Simulation summary

Calculations on Mo on Si's site in diamond cubic Si [Fd-3m] (charge -1, 1 unpaired electron, no free-carrier scattering, 1e20 defects/cm³) with r2SCAN + T-matrix and Boltzmann transport (remark: this method missed its lab check on dopants that give free carriers; leaves out scattering by the defect's spin or reorientation; sensitive to a small gap between the defect's levels) yield a lattice thermal conductivity at 300 K (with only the defect's mass change) of 87.1 W/(m K) and a lattice thermal conductivity at 300 K (with only the defect's force-constant change) of 102 W/(m K). With r2SCAN on r2SCAN+rVV10 geometries, we obtain for a Sn atom (in C6H18N3Sn; bonded to 3 N, and to 2 Al of the surface) of reacted Sn(NMe2)4 (split into C6H18N3Sn (on Al) and C2H6N (on Al)) on pristine Al(111) (adsorbed at an areal density of 0.91/nm²) (remark: other products may be lower) a Bader charge of Sn (ground state) of 0.43 e, a Bader charge of Sn (with the core hole, counting its charge) of 0.36 e and an adsorbate's gain of Bader electrons with the core hole (which overstates the charge transfer) of 0.99. With harmonic transition-state theory on rev-vdW-DF2, we obtain for the reaction Rh(cod)(Cp)* → Rh(cyclo[CCHCHCHCH])(cod)* + H* on Rh(111) precovered with 7.6 CO per nm² (1.57 nm² cell, cod: 1,5-cyclooctadiene) (remark: this method missed its lab check on clean surfaces' barriers; may be too fast, as any rise to the separated fragments isn't counted) a log10 of the forward rate constant in s⁻¹ (200 °C) of 4.9, a log10 of the forward rate constant in s⁻¹ (300 °C) of 6.4 and a log10 of the forward rate constant in s⁻¹ (400 °C) of 7.5. With r2SCAN, we obtain for BAs (F-43m) with 3.12% of the As atoms replaced by S (1.1×10²¹ cm⁻³) (periodically repeated neutral dopants, lattice constants fixed at the undoped r2SCAN values, no SOC) (remark: the same calculation in HSE06 missed its lab check) a Fermi level above the valence band edge of 1.624 eV, an optical effective mass of the electrons of 0.398 m_e and a unscreened plasma energy of 1.99 eV. Calculations on Zn at the Rh(111)/TaN(0001) coincidence interface with N-terminated WC-type TaN (one solute per 1.00 nm² of interface, lattice-matched at 16:13 surface cells with a 13.9° twist, mismatch strain of 1.5% and 1.5% taken up by TaN) with r2SCAN (remark: not checked against measurements; an idealized interface, with no sites tried inside the TaN; the host has moments that may be an artifact; the fracture surfaces are metastable) yield a free-surface segregation energy from a substitutional site in bulk Rh (negative if bound) (solute on the Rh fracture surface) of -0.58 eV. Calculations on a surface N atom (bonded to 2 Si, and to Si of the adsorbate; 0.1 Å below the adsorbate-free surface's top heavy atom) beside reacted SiH(NMe2)3 (split into C6H18N3Si (on N and Si) and H (on N)) on bare β-Si3N4(0001) (coverage 0.67 per nm²) with r2SCAN+rVV10 (remark: the surface is metastable, as it has a lower form; other products may be lower) yield a shortest bond length N-Si of 1.73 Å, a longest bond length N-Si of 1.80 Å and a bond length N-Si (to the adsorbate) of 1.82 Å. Calculations on a-InGaO (In:Ga = 3:1) (free of defects) with r2SCAN ΔSCF (remark: such values missed their lab check; a learned potential made the glass) yield a change in the mean binding-energy difference O 1s less Ga 2p (relative to crystalline β-Ga2O3, mean over 8 quenched samples) of -0.43 eV, a change in the mean binding-energy difference O 1s less Ga 2p (relative to crystalline β-Ga2O3, lowest of 8 quenched samples) of -0.51 eV, a change in the mean binding-energy difference O 1s less Ga 2p (relative to crystalline β-Ga2O3, highest of 8 quenched samples) of -0.34 eV, a scatter (1σ) of the change in the mean binding-energy difference O 1s less Ga 2p (over 8 quenched samples) of 0.06 eV, a change in the mean binding-energy difference O 1s less In 3d (relative to crystalline In2O3, mean over 8 quenched samples) of -0.03 eV and a change in the mean binding-energy difference O 1s less In 3d (relative to crystalline In2O3, lowest of 8 quenched samples) of -0.09 eV. With rev-vdW-DF2, we obtain for SiH3N(C(CH3)(NCH(CH3)2))(CH(CH3)2) adsorbed on Ni/Si-terminated NiSi(010) (axes b < a < c) (remark: this method missed its lab check; a lower, chelated state may have been missed) an adsorption energy (negative if bound) of -2.29 eV and a formation energy (against CH4(g), NH3(g), SiH4(g) and H2(g)) of 4.18 eV. Calculations on an isolated Ti adatom on clean m-HfO2(-111) (no reaction with the surface) with HSE06+D3(BJ)//r2SCAN+rVV10 (remark: the same calculation in r2SCAN+rVV10 missed its lab check; rests on an intact structure that is metastable against reacting with the surface) yield a binding energy against the free atom (positive if bound) of 2.65 eV. Calculations on the Al_Si–H complex near the Si(001)/SiO2 interface (3.6 angstroms inside the silicon from interface 1) with HSE06 (remark: one site in one model; not checked against measurements) yield a binding energy (positive if bound) relative to interstitial H 7.1 Å into the Si (Fermi level at the VBM of Si) of 1.10 eV, a binding energy (positive if bound) relative to interstitial H 7.1 Å into the Si (Fermi level at mid-gap of Si) of 1.22 eV and a binding energy (positive if bound) relative to interstitial H 7.1 Å into the Si (Fermi level at the CBM of Si) of 0.56 eV. With HSE06, we obtain for a N substitutional on O neighboring an interstitial Li atom in alpha-quartz silica [P3221] (charge +1, spin 1/2, about C1 symmetry, nucleus: Si with 3 O at 1.60 to 1.61 Å and 1 N at 1.73 Å, 1.73 Å from the atom with the most spin) (remark: the isotropic part lacks core polarization) a principal ²⁹Si hyperfine value (smallest in size) of 33.4 MHz, a principal ²⁹Si hyperfine value (middle in size) of 34.9 MHz and a principal ²⁹Si hyperfine value (largest in size) of 35.4 MHz. With HSE06, we obtain for a Ga substitutional on Mg neighboring a Li substitutional on Mg in MgO (magnesium oxide) [Fm-3m] (charge +1, spin 1/2, about Cs symmetry, nucleus: Mg with 6 O at 2.00 to 2.22 Å, 2.22 Å from the atom with the most spin) (remark: HSE06, which gave the structure, may spread the hole too far; the isotropic part lacks core polarization) an isotropic ²⁵Mg hyperfine coupling a of 6.28 MHz and an axial ²⁵Mg hyperfine coupling b (A∥ = a + 2b) of -0.63 MHz.